{"formula": "cubic BaRaCaSeO6", "sg": "#216", "xc": "PBEsol+D3(BJ)", "shear modulus (Hill average) [GPa]": 75.99, "Young's modulus (Hill average) [GPa]": 190.3, "elastic constant C11 [GPa]": 235.4, "elastic constant C12 [GPa]": 74.20, "elastic constant C44 [GPa]": 73.08}
{"formula": "rhombohedral NaScCuAgCl6", "sg": "#146", "xc": "MACE-MPA-0 (machine-learned potential)", "shear modulus (Hill average) [GPa]": 9.50, "Young's modulus (Hill average) [GPa]": 25.29, "elastic constant C11 [GPa]": 42.13, "elastic constant C12 [GPa]": 19.56, "elastic constant C13 [GPa]": 16.80, "elastic constant C33 [GPa]": 35.01}
{"formula": "orthorhombic Rb3NaI4", "sg": "#65", "xc": "PET-OMat-S (machine-learned potential)", "shear modulus (Hill average) [GPa]": 5.11, "Young's modulus (Hill average) [GPa]": 13.11, "Poisson's ratio (Hill average)": 0.282, "longitudinal speed of sound in a polycrystal [km/s]": 2.227, "transverse speed of sound in a polycrystal [km/s]": 1.226, "elastic Debye temperature [K]": 111.9}
{"formula": "trigonal Hf2Ta3NbC6", "sg": "#164", "xc": "SevenNet-l3i5 (machine-learned potential)", "shear modulus (Hill average) [GPa]": 164.4, "Young's modulus (Hill average) [GPa]": 414.9, "elastic constant C11 [GPa]": 492.6, "elastic constant C12 [GPa]": 170.6, "elastic constant C13 [GPa]": 201.9, "elastic constant C33 [GPa]": 484.2}
{"formula": "tetragonal Sc2CuAg", "sg": "#123", "xc": "GGA-PBEsol", "shear modulus (Hill average) [GPa]": 37.37, "Young's modulus (Hill average) [GPa]": 99.11, "elastic constant C11 [GPa]": 126.9, "elastic constant C12 [GPa]": 77.69, "elastic constant C13 [GPa]": 79.55, "elastic constant C33 [GPa]": 126.5}
{"formula": "MoNi", "sg": "P21/m", "xc": "PET-OMat-S (machine-learned potential)", "shear modulus (Hill average) [GPa]": 81.05, "Young's modulus (Hill average) [GPa]": 218.1, "Poisson's ratio (Hill average)": 0.345, "longitudinal speed of sound in a polycrystal [km/s]": 5.920, "transverse speed of sound in a polycrystal [km/s]": 2.877, "elastic Debye temperature [K]": 408.1}
{"formula": "tetragonal LaCuGa2Al", "sg": "#119", "xc": "PET-OMat-S (machine-learned potential)", "shear modulus (Hill average) [GPa]": 47.77, "Young's modulus (Hill average) [GPa]": 119.3, "elastic constant C11 [GPa]": 139.7, "elastic constant C12 [GPa]": 38.72, "elastic constant C13 [GPa]": 55.79, "elastic constant C33 [GPa]": 131.2}
{"formula": "tetragonal Ti4Nb3MoN4", "sg": "#107", "xc": "SevenNet-l3i5 (machine-learned potential)", "remark": "doubtful: it relaxed to a cell whose proportions differ from the given one's by over 8%", "shear modulus (Hill average) [GPa]": 88.69, "Young's modulus (Hill average) [GPa]": 230.3, "highest zone-centre vibration of the computed cell [cm⁻¹]": 672.6, "energy of mixing from TiMoN and TiNbN in the P4/nmm structure [meV/atom]": 57.83, "Poisson's ratio (Hill average)": 0.298, "longitudinal speed of sound in a polycrystal [km/s]": 6.748}
{"formula": "KGeSb", "sg": "P3m1", "xc": "BEEF-vdW", "shear modulus (Hill average) [GPa]": 14.69, "Young's modulus (Hill average) [GPa]": 36.60, "elastic constant C11 [GPa]": 53.14, "elastic constant C12 [GPa]": 12.61, "elastic constant C13 [GPa]": 13.77, "elastic constant C33 [GPa]": 33.77}
{"formula": "ScPt5P", "sg": "P4/mmm", "xc": "PET-OMat-S (machine-learned potential)", "shear modulus (Hill average) [GPa]": 70.87, "Young's modulus (Hill average) [GPa]": 190.2, "elastic constant C11 [GPa]": 277.0, "elastic constant C12 [GPa]": 173.4, "elastic constant C13 [GPa]": 147.6, "elastic constant C33 [GPa]": 314.9}
{"formula": "VPd", "sg": "Pmma", "xc": "PET-OMAD-S (machine-learned potential)", "shear modulus (Hill average) [GPa]": 84.22, "Young's modulus (Hill average) [GPa]": 223.1, "Poisson's ratio (Hill average)": 0.325, "longitudinal speed of sound in a polycrystal [km/s]": 5.817, "transverse speed of sound in a polycrystal [km/s]": 2.964, "elastic Debye temperature [K]": 413.9}
{"formula": "hexagonal Pt3Pd3Ge2Si", "sg": "#174", "xc": "PET-OMAD-S (machine-learned potential)", "shear modulus (Hill average) [GPa]": 47.92, "Young's modulus (Hill average) [GPa]": 132.6, "elastic constant C11 [GPa]": 269.0, "elastic constant C12 [GPa]": 181.2, "elastic constant C13 [GPa]": 158.8, "elastic constant C33 [GPa]": 201.7}
{"formula": "tetragonal CsLiCdSe2", "sg": "#119", "xc": "PET-OMat-S (machine-learned potential)", "shear modulus (Hill average) [GPa]": 11.62, "Young's modulus (Hill average) [GPa]": 29.35, "elastic constant C11 [GPa]": 47.27, "elastic constant C12 [GPa]": 8.40, "elastic constant C13 [GPa]": 11.81, "elastic constant C33 [GPa]": 29.94}